15R-zinc monosulfide in R3m, No. 160, free carriers (electrons); HSE06 + spin-orbit coupling; maximum power factor per unit relaxation time (PF/τ) at room temperature 1.8 ×10¹⁰ W/(m K² s); maximum power factor per unit relaxation time (PF/τ) at 600 K 5.1 ×10¹⁰ W/(m K² s); maximum power factor per unit relaxation time (PF/τ) at 900 K 9.0 ×10¹⁰ W/(m K² s)
monoclinic Zr3O3N2 in Cm, No. 8; DFT-r2SCAN; formation energy per atom -2.9 eV per atom
monoclinic BaYAgO3 in P21/m, No. 11, temp. 300 K; DFT-r2SCAN; single-grain lattice thermal conductivity κl (a axis, 100 nm grain) 1.9 W/mK; phonon thermal conductivity in the b direction inside one 100 nm grain 2.8 W/mK; c-axis κph within one 100 nm crystallite 2.0 W/mK
Tb(HCO2)3 in R3m; DFT-r2SCAN; centre of the most intense infrared absorption band 1600 1/cm; integrated molar absorption coefficient of the strongest IR band 3896 km/mol; total integrated IR intensity 7095 km/mol; wavenumber of the highest-lying longitudinal polar phonon 3065 1/cm
HfSe2 in R-3m; r2SCAN and r2SCAN+rVV10; wavenumber of the highest-lying longitudinal polar phonon 231 1/cm
monoclinic GdO2 in C2/m, No. 12, temp. 300 K; DFT-r2SCAN; heat-carrier mean free path (median) 40 nm; median phonon group velocity (heat-carrying modes) 2.8 km s⁻¹; median lifetime of the phonons responsible for heat conduction 13 ps
trigonal HgAsP in P3m1, No. 156; r2SCAN and r2SCAN+rVV10; total (electronic + ionic) dielectric constant 14
antiferroelectric potassium cyanide, holes in the valence band; HSE06 + spin-orbit coupling; thermoelectric power (TEP) at 900 K with doping of 1e+18 per cubic centimetre 823 μV K⁻¹; thermoelectric power (TEP) at 900 K with doping of 1e+19 per cubic centimetre 624 μV K⁻¹; thermoelectric power (TEP) at 900 K with doping of 1e+20 per cubic centimetre 427 μV K⁻¹; thermoelectric power (TEP) at 900 K with doping of 1e+21 per cubic centimetre 235 μV K⁻¹
orthorhombic KSmF4 in Pnma, No. 62; DFT-r2SCAN (remark: without LO-TO splitting); highest-frequency Γ mode without LO–TO splitting 431 1/cm
orthorhombic calcium chlorite in Ccce, No. 68, temp. 600 K; r2SCAN+rVV10; 50% thermal conductivity accumulation frequency 65 1/cm; 90% thermal conductivity accumulation frequency 198 1/cm
monoclinic NaTm(SO4)2 in P21/m, No. 11; DFT-r2SCAN; pressure dependence ∂νi/∂P of the highest-frequency vibration 7.8 cm-1/GPa; Grueneisen coefficient of the highest-lying vibrational mode 0.22; minimum Grüneisen coefficient of vibrational modes with wavenumbers of at least 50 cm-1 -2.1; bulk modulus of elasticity 36 GPa
BiSbTe3 in R3m; HSE06 + spin-orbit coupling; intrinsic carrier density at room temperature 1.3e+18 cm⁻³; intrinsic carrier density at 600 K 1e+19 cm⁻³; intrinsic carrier density at 900 K 3e+19 cm⁻³
monoclinic Bi2ZnF8 in C2/m, No. 12, free carriers (electrons); r2SCAN + spin-orbit coupling; thermoelectric power (TEP) at 900 K with doping of 1e+18 per cubic centimetre -779 μV K⁻¹; thermoelectric power (TEP) at 900 K with doping of 1e+19 per cubic centimetre -581 μV K⁻¹; thermoelectric power (TEP) at 900 K with doping of 1e+20 per cubic centimetre -383 μV K⁻¹; thermoelectric power (TEP) at 900 K with doping of 1e+21 per cubic centimetre -190 μV K⁻¹
monoclinic Li2In2SiS6 in Cc, No. 9; DFT-r2SCAN; Fröhlich α (electrons) 1.37; polaron binding energy E_pol (electron) 48 meV; polaron mass for electrons 0.54 m_e; valence-band Fröhlich constant 2.27; hole polaron binding energy 82 meV; m_pol (holes) 1.8 m_e
Heusler Pd2HfAl in Fm-3m; DFT-r2SCAN; rms atomic displacement of palladium per Cartesian direction at 298 K 0.148 Å; rms atomic displacement of hafnium per Cartesian direction at 298 K 0.119 Å; rms atomic displacement of aluminum per Cartesian direction at 298 K 0.115 Å
monoclinic Cu2HfTeSeS in C2/m, No. 12, temp. 300 K; DFT-r2SCAN; heat-carrier mean free path (median) 59 nm; median phonon group velocity (heat-carrying modes) 1.8 km s⁻¹; median lifetime of the phonons responsible for heat conduction 27 ps
monoclinic Rb2Bi2(SeO3)3F2 in Cm, No. 8, free carriers (electrons); HSE06 + spin-orbit coupling; thermoelectric power (TEP) at room temperature with doping of 1e+18 per cubic centimetre -485 μV K⁻¹; thermoelectric power (TEP) at room temperature with doping of 1e+19 per cubic centimetre -292 μV K⁻¹; thermoelectric power (TEP) at room temperature with doping of 1e+20 per cubic centimetre -133 μV K⁻¹; thermoelectric power (TEP) at room temperature with doping of 1e+21 per cubic centimetre -55 μV K⁻¹
tetragonal SrCu2O2 in I41/amd, No. 141; DFT-r2SCAN; formation energy per atom -1.5 eV per atom
tetragonal hafnium zirconate in I41md, No. 109; DFT-r2SCAN; electronic dielectric constant 4.90; ionic dielectric constant ε_ion 69.3; refr. index 2.21; n_max − n_min 0.120; reflectivity below the band gap 0.143; electronic part of the polarisability (αel) 9.06 Å³ per formula unit
cubic ordered In0.875Al0.125As in F-43m, No. 216, temp. 600 K; r2SCAN+rVV10; third- to second-order force ratio F3/F2 in percent at classical thermal displacements 26; Γ_4ph as a percentage of Γ_total for heat-carrying phonons 27
2H-CuInO2 in P63/mmc, electrons; HSE06 + spin-orbit coupling; thermoelectric power (TEP) at 600 K with doping of 1e+18 per cubic centimetre -484 μV K⁻¹; thermoelectric power (TEP) at 600 K with doping of 1e+19 per cubic centimetre -289 μV K⁻¹; thermoelectric power (TEP) at 600 K with doping of 1e+20 per cubic centimetre -121 μV K⁻¹
hexagonal MoRu3 in P-6m2, No. 187; DFT-r2SCAN; dimensionless electron–phonon coupling (EPC) strength λ 0.82; relative contribution of the three lowest phonon branches to λ 39 %; superconducting Tc 8.6 K; superconducting Tc from anisotropic theory 8.9 K; Tc (McMillan) 8.9 K; Allen–Dynes Tc 9.2 K
HfO2 in Pca21, at 600 K; DFT-r2SCAN; third- to second-order force ratio F3/F2 in percent at classical thermal displacements 17; Γ_4ph as a percentage of Γ_total for heat-carrying phonons 6; percentage of κ_lat carried by phonon coherences 11
tetragonal Sr2Ca2SbAsO in I4mm, No. 107, temp. 600 K; r2SCAN+rVV10; third- to second-order force ratio F3/F2 in percent at classical thermal displacements 22; Γ_4ph as a percentage of Γ_total for heat-carrying phonons 19; percentage of κ_lat carried by phonon coherences 10